We ran r2SCAN+rVV10 on a short-circuited metal-ferroelectric-metal capacitor of P4mm BaTiO₃(001) with RuO₂-terminated SrRuO₃(001) as the metal (25 cation planes thick, ending in BaO, cubic perovskite SrRuO3 strained to fit the film, abrupt single-domain model) (remark: not checked against measurements) and found that its through-thickness strain in the middle of the film relative to bulk strained to the same in-plane lattice is -0.7 % and its avg. out-of-plane polar cation–anion offset (bulk) is 0.14 Å. When a shorted capacitor of wurtzite Zn0.67Mg0.33O (0001) between N-ended NbN(111) electrodes (8 cation planes thick, ordered alloy with zigzag chains of the rarer cation, rock-salt NbN strained to fit the film, abrupt single-domain model) is calculated with r2SCAN+rVV10 (remark: not checked against measurements; an electrode reconstructed), the through-thickness strain in the middle of the film relative to bulk strained to the same in-plane lattice is 0.1 %. When a short-circuited capacitor of tetragonal P4mm KNbO₃(001) with TiN(001) electrodes (17 cation planes thick, ending in KO, rock-salt TiN strained to fit the film, abrupt single-domain model, polarity named as it started) is calculated with r2SCAN+rVV10 (remark: not checked against measurements; the electrode is strained by up to 6.0%; the film lost most of its polarization as it relaxed), the through-thickness strain in the middle of the film relative to bulk strained to the same in-plane lattice is -0.9 %. When a capacitor stack at 0 V (film: wurtzite GaN (0001), both electrodes: B-terminated ZrB₂ (0001)) (8 cation planes thick, AlB2-type ZrB2 strained to fit the film, abrupt single-domain model) is calculated with r2SCAN+rVV10 (remark: not checked against measurements), the through-thickness strain in the middle of the film relative to bulk strained to the same in-plane lattice is 0.0 % and the avg. out-of-plane polar cation–anion offset (bulk) is 0.64 Å. When the short-circuited Al/BaTiO₃/Al heterostructure (tetragonal P4mm film, all layers (001)-oriented) (16 cation planes thick, ending in TiO2 below and BaO above, fcc Al strained to fit the film, abrupt single-domain model, polarized toward the top interface, polarity named as it started) is calculated with r2SCAN+rVV10 (remark: not checked against measurements; the film lost most of its polarization as it relaxed; an electrode reconstructed), the through-thickness strain in the middle of the film relative to bulk strained to the same in-plane lattice is -1.1 %. We ran r2SCAN+rVV10 on a short-circuited metal-ferroelectric-metal capacitor of P4mm PbZr₀.₅Ti₀.₅O₃(001) with NbO₂-terminated SrNbO₃(001) as the metal (17 cation planes thick, ending in PbO, ordered alloy, cubic perovskite SrNbO3 strained to fit the film, abrupt single-domain model) (remark: not checked against measurements) and found that its through-thickness strain in the middle of the film relative to bulk strained to the same in-plane lattice is -0.4 % and its avg. out-of-plane polar cation–anion offset (bulk) is 0.42 Å. We ran r2SCAN+rVV10 on a short-circuited metal-ferroelectric-metal capacitor of P4mm KNbO₃(001) with SrO-terminated SrRuO₃(001) as the metal (17 cation planes thick, ending in NbO2, cubic perovskite SrRuO3 strained to fit the film, abrupt single-domain model) (remark: not checked against measurements) and found that its through-thickness strain in the middle of the film relative to bulk strained to the same in-plane lattice is -0.8 % and its avg. out-of-plane polar cation–anion offset (bulk) is 0.14 Å. When a short-circuited RhAl/KNbO₃/RhAl (001) heterostructure with Rh-terminated RhAl and with KNbO₃ in the tetragonal P4mm phase (17 cation planes thick, ending in NbO2, CsCl-type RhAl strained to fit the film, abrupt single-domain model) is calculated with r2SCAN+rVV10 (remark: not checked against measurements; the electrode is strained by up to 5.6%), the through-thickness strain in the middle of the film relative to bulk strained to the same in-plane lattice is -0.5 %. When the short-circuited Cr/PbTiO₃/Cr heterostructure (tetragonal P4mm film, all layers (001)-oriented) (17 cation planes thick, ending in TiO2, bcc Cr strained to fit the film, abrupt single-domain model) is calculated with r2SCAN+rVV10 (remark: not checked against measurements), the through-thickness strain in the middle of the film relative to bulk strained to the same in-plane lattice is -1.4 % and the avg. out-of-plane polar cation–anion offset (bulk) is 0.41 Å. When the NbN/ZnO/NbN stack in short circuit ((0001)-oriented wurtzite film, N-terminated (111) electrodes) (8 cation planes thick, rock-salt NbN strained to fit the film, abrupt single-domain model) is calculated with r2SCAN+rVV10 (remark: not checked against measurements; an electrode reconstructed), the through-thickness strain in the middle of the film relative to bulk strained to the same in-plane lattice is 0.0 %. We ran r2SCAN+rVV10 on a wurtzite GaN(0001) capacitor with short-circuited W(110) electrodes (8 cation planes thick, bcc W strained to fit the film, single domain) (remark: not checked against measurements; an interface reacted) and found that its through-thickness strain in the middle of the film relative to bulk strained to the same in-plane lattice is 0.0 %. We ran r2SCAN+rVV10 on (001)-oriented polar orthorhombic ZrO₂ (space group Pca2_1) between short-circuited hafnium-terminated HfN(111) electrodes (8 cation planes thick, rock-salt HfN strained to fit the film, abrupt single-domain model, polarization counted from cubic fluorite) (remark: not checked against measurements) and found that its through-thickness strain in the middle of the film relative to bulk strained to the same in-plane lattice is 0.3 % and its avg. out-of-plane polar cation–anion offset (bulk) is 0.29 Å. We ran r2SCAN+rVV10 on the short-circuited Pt/PbTiO₃/Pt heterostructure (tetragonal P4mm film, all layers (001)-oriented) (17 cation planes thick, ending in PbO, fcc Pt strained to fit the film, abrupt single-domain model, with La in place of all the outermost cations at its top interface, polarized away from the top interface) (remark: not checked against measurements) and found that its through-thickness strain in the middle of the film relative to bulk strained to the same in-plane lattice is -0.9 % and its avg. out-of-plane polar cation–anion offset (bulk) is 0.41 Å. When the short-circuited Ag/KNbO₃/Ag heterostructure (tetragonal P4mm film, all layers (001)-oriented) (17 cation planes thick, ending in KO, fcc Ag strained to fit the film, abrupt single-domain model) is calculated with r2SCAN+rVV10 (remark: not checked against measurements), the through-thickness strain in the middle of the film relative to bulk strained to the same in-plane lattice is -1.3 % and the avg. out-of-plane polar cation–anion offset (bulk) is 0.14 Å. We ran r2SCAN+rVV10 on a capacitor stack at 0 V (film: wurtzite GaN (0001), both electrodes: Mo-terminated MoN (0001)) (8 cation planes thick, NiAs-type MoN strained to fit the film, single domain) (remark: not checked against measurements; an interface reacted) and found that its through-thickness strain in the middle of the film relative to bulk strained to the same in-plane lattice is 0.1 %. We ran r2SCAN+rVV10 on a shorted capacitor of polar (Pca21) Hf0.5Zr0.5O2 (001) between Ti-ended TiN(111) electrodes (8 cation planes thick, ordered alloy, at +2% biaxial strain, rock-salt TiN strained to fit the film, abrupt single-domain model, polarization counted from cubic fluorite) (remark: not checked against measurements) and found that its through-thickness strain in the middle of the film relative to bulk strained to the same in-plane lattice is 0.2 % and its avg. out-of-plane polar cation–anion offset (bulk) is 0.27 Å. When a shorted capacitor of tetragonal (P4mm) BaTiO3 (001) between Pt(001) electrodes (17 cation planes thick, ending in TiO2, at -1% biaxial strain, fcc Pt strained to fit the film, abrupt single-domain model) is calculated with r2SCAN+rVV10 (remark: not checked against measurements), the through-thickness strain in the middle of the film relative to bulk strained to the same in-plane lattice is -0.5 % and the avg. out-of-plane polar cation–anion offset (bulk) is 0.17 Å. When the TiN/Zn₀.₆₇Mg₀.₃₃O/TiN stack in short circuit ((0001)-oriented wurtzite film, N-terminated (111) electrodes) (8 cation planes thick, ordered alloy with zigzag chains of the rarer cation, rock-salt TiN strained to fit the film, abrupt single-domain model) is calculated with r2SCAN+rVV10 (remark: not checked against measurements; the electrode is strained by up to 6.1%; an electrode reconstructed), the through-thickness strain in the middle of the film relative to bulk strained to the same in-plane lattice is 0.3 %. We ran r2SCAN+rVV10 on a shorted capacitor of tetragonal (P4mm) BaTiO3 (001) between TiN(001) electrodes (16 cation planes thick, ending in TiO2 below and BaO above, rock-salt TiN strained to fit the film, abrupt single-domain model, polarized away from the top interface) (remark: not checked against measurements; the electrode is strained by up to 6.1%) and found that its through-thickness strain in the middle of the film relative to bulk strained to the same in-plane lattice is 0.0 %. We ran r2SCAN+rVV10 on a short-circuited RuAl/BaTiO₃/RuAl (001) heterostructure with Ru-terminated RuAl and with BaTiO₃ in the tetragonal P4mm phase (16 cation planes thick, ending in TiO2 below and BaO above, CsCl-type RuAl strained to fit the film, abrupt single-domain model, polarized toward the top interface) (remark: not checked against measurements; the electrode is strained by up to 5.9%) and found that its through-thickness strain in the middle of the film relative to bulk strained to the same in-plane lattice is -0.9 %. We ran r2SCAN+rVV10 on a shorted capacitor of tetragonal (P42/nmc) ZrO2 (100) between Ti-ended TiN(111) electrodes (8 cation planes thick, clamped to the polar phase's lattice, pseudocubic indices, fourfold axis in the plane along the polar phase's long axis, rock-salt TiN strained to fit the film, abrupt single-domain model) (remark: not checked against measurements) and found that its through-thickness strain in the middle of the film relative to bulk strained to the same in-plane lattice is 0.1 %. We ran r2SCAN+rVV10 on a shorted capacitor of wurtzite Al0.67Sc0.33N (0001) between Ti-ended TiC(111) electrodes (8 cation planes thick, ordered alloy with zigzag chains of the rarer cation, rock-salt TiC strained to fit the film, abrupt single-domain model) (remark: not checked against measurements; the electrode is strained by up to 7.1%) and found that its through-thickness strain in the middle of the film relative to bulk strained to the same in-plane lattice is -0.1 %.